Simulation summary

Crystal, Symmetry, Case, Functional, Result, observed
T′-phase lanthanum cuprate, -, at 2 GPa, GGA-PBE, lattice parameter along the a axis 4.003 Å; unit-cell edge length c 12.59 Å; ρ 6.670 g/cc; mean nearest-neighbor separation 2.214 Å; average distance from the Cu site to its 4 nearest neighbors 2.002 Å, "La2CuO4 (Cmce) at ambient pressure: density = 7.03 g/cm³ (single crystal, annealed in N2); La2CuO4 (tetragonal, I4/mmm) at ambient pressure: a = 3.81, c = 13.18 Å"
In2GaN3, P3m1, -, GGA-PBEsol, lattice parameter along the a axis 3.417 Å; unit-cell edge length c 16.75 Å; ρ 6.697 g/cc; mean nearest-neighbor separation 2.045 Å; shortest bond length from Ga to its first coordination sphere 1.926 Å; longest Ga bond length in the first coordination shell 2.052 Å, -
Sr4ZrTi3O12, "Pmmm, No. 47", -, GGA-PBEsol, lattice parameter along the a axis 3.976 Å; cell parameter along the b axis 5.585 Å; unit-cell edge length c 11.18 Å; ρ 5.201 g/cc; mean nearest-neighbor separation 2.103 Å; shortest bond length from Ti to its first coordination sphere 1.924 Å, -
KLaTi2O6, "Amm2, No. 38", -, GGA-PBE, lattice parameter along the a axis 7.848 Å; cell parameter along the b axis 5.578 Å; unit-cell edge length c 5.598 Å; ρ 5.011 g/cc; mean nearest-neighbor separation 2.061 Å, -